## SiOCH model surface of methylated a-SiO2 (2.8 Si-CH3/nm², 1.4 OH/nm²), reaction AsH3 → AsH2* + H* (with the H going to the surface's O, opening one of the surface's Si-O bonds), 1.45 nm² surface unit cell
HSE06-D3(BJ)//r²SCAN+rVV10 results
remark: r2SCAN+rVV10 missed its lab check on barriers; a lower path may exist; one patch of a glass that a learned potential made; the slab may have a lower form
activation barrier (from the adsorbed state): 2.64 eV
transition-state energy (relative to the separated reactants): 2.14 eV

## otherwise H-terminated Si(001)-(2×1), reaction SiHCl3(g) → SiCl3* + H* (dissociative adsorption) at the two atoms of one dimer (bare Si and bare Si), surface cell area 2.36 nm²
HSE06-D3(BJ)//r²SCAN+rVV10 results
remark: r2SCAN+rVV10 missed its lab check on barriers
activation barrier (from the adsorbed state): 0.29 eV
transition-state energy (relative to the separated reactants): -0.23 eV
reverse barrier: 2.52 eV
overall barrier (largest rise from any state to a later one): 0.29 eV